First-principles data

compound & symmetry & case & theory & theoretical band gap [eV] & experiment \\
\hline
Hg2Zn3S2Te3(010) & Imm2, orthorhombic & 4.2 Å thick & r2SCAN & 1.3 & - \\
ScAgSe2(100) & P2_12_12_1, orthorhombic & 9.9 Å thick & HSE06 & 1.9 & - \\
Ba4P2O(110) & Cmce, orthorhombic & 9.7 Å thick & vdW-DF-C09 & 1.3 & - \\
CaHf2Ir2(100) & I4/mmm, tetragonal & 4.4 Å thick & r2SCAN+SOC & 0.0 & - \\
β-TaNO(110) & P2_1/c, monoclinic & 10.5 Å thick & r2SCAN & 2.1 & bulk TaNO (P21/c): band gap 2.4 eV (powder, metal-loaded photocatalyst) \\
Tl3ClBr2 & Immm, orthorhombic & - & HSE06 & 3.1 & - \\
Heusler HfPd2Sn(110) & - & 11.5 Å thick & r2SCAN+SOC & 0.0 & - \\
Au8SiGeO8 & P-4 & - & r2SCAN & 0.7 & - \\
LiSn3BiTe5 & - & film with its surfaces parallel to the (11-20) planes, approximately 9 Å thick, indexed in the ordered unit cell, with Pb on the outermost Sn sites & HSE06 & 0.9 & - \\
Fe9Al2Ga & P-3m1, trigonal & - & mBEEF & 0.0 & - \\
MgTe(100) & P4_2/mnm, tetragonal & 15.5 Å thick & r2SCAN & 3.0 & bulk MgTe (phase not stated): band gap 3.6 eV \\
Cd3PbTa4O14 & R-3m, rhombohedral & - & PBEsol & 2.1 & - \\
LaIrAl2 & Cmcm, orthorhombic & - & EV93 & 0.0 & - \\
TaCoNiSi3(11-20) & R3m, rhombohedral & 5.8 Å thick & PBEsol & 0.0 & - \\
RhCu4Zn5 & P4/mmm & (101) surface, 11.6 Å film & HSEsol & 0.0 & - \\
RhPt2Ga2(10-11) & P-3m1, trigonal & 8.8 Å thick & HSE06 & 0.0 & - \\
LaLiIn5 & P4/mmm, tetragonal & - & HSE12s & 0.0 & - \\
AgAu3Cd2O8 & P-1, triclinic & - & HSE06 & 2.3 & - \\
ZrWCoSi2 & I-4m2 & - & HISS & 0.0 & - \\
V3W3Cr2 & - & film with its surfaces parallel to the (010) planes, film thickness ca. 8 Å, Miller indices {110} in the underlying tetragonal lattice, Nb substitution at the outermost V positions & HSE12s & 0.0 & - \\
CaIrIn2 & Cmcm, orthorhombic & - & vdW-DF-C09 & 0.0 & - \\
Nb3IrPt2(101) & P4/mmm, tetragonal & 8.2 Å thick & HSE06 & 0.0 & - \\
Ca6Zn5Sn(001) & Immm, orthorhombic & 7.7 Å thick & HSE06 & 0.0 & - \\
Rb2Te5(001) & C2/m, monoclinic & 5.1 Å thick & vdW-DF2 & 0.7 & - \\